the gas-phase reaction CaEt2 → CaHEt + C2H4 was studied in r2SCAN-D4//PBE0-D3(BJ) (remark: not checked against measurements; the saddle lies below the separated products), where its ΔH^‡(298 K), single step equals 67.0 kJ/mol. Within transition-state theory on optB88-vdW//r2SCAN+rVV10, the reaction AcOH → OAc* + H* (by O-H scission; AcOH = acetic acid) on bare Co(0001) surface (cell footprint 0.84 nm², gas pressure set to 10 Pa) (remark: r2SCAN+rVV10 missed its lab check on sticking probabilities; assumes that the H is carried off) is found to have a log10 of the site-normalised net rate (s⁻¹) at 150 °C, parallel reactions not considered of 4.3, a log10 of the site-normalised net rate (s⁻¹) at 250 °C, parallel reactions not considered of 3.8, a log10 of the site-normalised net rate (s⁻¹) at 350 °C, parallel reactions not considered of 3.3 and a log10 of the site-normalised net rate (s⁻¹) at 450 °C, parallel reactions not considered of 3.0. Within LAK on r2SCAN geometries, a Zn atom (bonded to 4 O; 3.98 Å from the defect) at an O vacancy (charge 0; the missing O was bonded to 2 In and 1 Ga; nearest metals In at 1.9 Å, In at 2.0 Å, Ga at 2.9 Å, Zn at 3.9 Å and Zn at 4.0 Å) in low-density a-InGaZnO4 model with ρ = 5.53 g·cm⁻³ (remark: such values missed their lab check; a learned potential made the glass; the sign means little, as η is near 1) is found to have a ⁶⁷Zn NQCC (C_Q) of 23.1 MHz. Within r2SCAN+rVV10, Pca2₁ Hf0.5Zr0.5O2 with 6.25% Y on cation sites, compensated by vacancies on 1.56% of O sites (+1% biaxially strained (111) film, disorder represented by a single Hf15Zr15Y2O63 SQS, concerted polarization flip along the tetragonal pathway) is found to have a transition-state cell volume normalized per cation site of 34.04 Å3 and a calculated energy band gap (at the transition state) of 4.19 eV.